PET-MAD-S 1.6 (machine-learned potential) run on Al2 Ga1 Sb3 [#156], (11-20) facet, 8.8 Å thick film finished: surface energy = 0.64 J/m²
PET-OMAD-S (machine-learned potential) run on Ag1 Li2 Sn1 [#216], (110) facet, 9.3 Å thick film finished: surface energy = 0.71 J/m²
PBEsol run on LaTiAl4 [P6/mmm], (11-20) surface, 4.5 Å film finished: surface energy = 1.32 J/m²
MACE-MPA-0 (machine-learned potential) run on Cd1 Mg10 Pb1 [#189], (10-10) facet, 4.8 Å thick film finished: surface energy = 0.68 J/m²
PW91 run on alpha-quartz BeF2 [P3121], (0001) surface, 8.7 Å film (remark: doubtful: it includes the strain energy of another functional's geometry) finished: surface energy = 0.83 J/m²
r2SCAN run on carborundum [#12], (100) facet, 5.0 Å thick film finished: surface energy = 1.91 J/m²; vs experiment: SiC (phase not stated): mean surface energy 2.8 J/m² (ceramic)
PET-OMat-S (machine-learned potential) run on Te8 W1 Zr1 [#89], (100) facet, 19.4 Å thick film finished: surface energy = 0.06 J/m²
PBEsol+D3(BJ) run on Al1 Ga1 In1 P3 [#156], (11-20) facet, 4.0 Å thick film (remark: doubtful: it includes the strain energy of another functional's geometry) finished: surface energy = 0.89 J/m²
PBEsol run on RuPdNiSi6 [I4mm], (100) surface, 7.8 Å film (remark: doubtful: it includes the strain energy of another functional's geometry) finished: surface energy = 1.38 J/m²
MACE-MPA-0+D3(BJ) (machine-learned potential) run on stishovite (SiO2) [P42/mnm], (110) surface, 9.0 Å film finished: surface energy = 1.59 J/m²; vs experiment: SiO2 (phase not stated): mean surface energy 0.3 J/m²
MACE-MPA-0 (machine-learned potential) run on rock-salt ScN [Fm-3m], (110) surface, 9.5 Å film finished: surface energy = 2.49 J/m²
PBE run on Mo1 N2 V1 [#164], (10-10) facet, 7.2 Å thick film (remark: doubtful: it includes the strain energy of another functional's geometry) finished: surface energy = 2.10 J/m²
PET-MAD-S 1.6 (machine-learned potential) run on Zn2STe [R3m], (11-20) surface, 6.1 Å film finished: surface energy = 0.36 J/m²
LDA run on NaAlSi [P4/nmm], (100) surface, 6.1 Å film finished: surface energy = 0.81 J/m²
r2SCAN run on Ta2O5 [Pmmn], (010) surface, 19.7 Å film (remark: doubtful: it includes the strain energy of another functional's geometry) finished: surface energy = 0.85 J/m²
PBE run on As5 Ga4 In1 [#44], (100) facet, 8.3 Å thick film finished: surface energy = 0.52 J/m²
r2SCAN run on Ba1 Pb3 [#166], (0001) facet, 14.3 Å thick film (remark: doubtful: it includes the strain energy of another functional's geometry) finished: surface energy = 0.39 J/m²
AM05 run on Co1 Nb4 Si1 [#124], (101) facet, 7.7 Å thick film (remark: doubtful: it includes the strain energy of another functional's geometry) finished: surface energy = 2.82 J/m²
PBEsol run on Ge2 Ni1 Pd1 [#31], (100) facet, 3.6 Å thick film (remark: doubtful: it includes the strain energy of another functional's geometry) finished: surface energy = 1.31 J/m²
PBEsol run on Al2 Cu1 Ir1 [#123], (110) facet, 4.2 Å thick film finished: surface energy = 1.72 J/m²
CHGNet 0.3.0 (machine-learned potential) run on fcc titanium, (001) facet, 8.2 Å thick film finished: surface energy = 0.83 J/m²; vs experiment: Ti (P63/mmc): mean surface energy 1.7 J/m²
PBE run on C1 K4 Se1 Zn1 [#160], (11-20) facet, 8.3 Å thick film finished: surface energy = 0.25 J/m²
PBE run on In1 Ti1 [#187], (11-20) facet, 4.6 Å thick film finished: surface energy = 0.95 J/m²
PET-MAD-S 1.6 (machine-learned potential) run on Au1 Bi1 Ni2 [#225], (110) facet, 8.9 Å thick film finished: surface energy = 0.53 J/m²